* rhombohedral niobium nitride (Nb3N2) (R-3c), neutral interstitial hydrogen atom, cell size N_atoms = 40: optB88-vdW N(E) within ~0.4 eV of E_F 0.469 states/eV per atom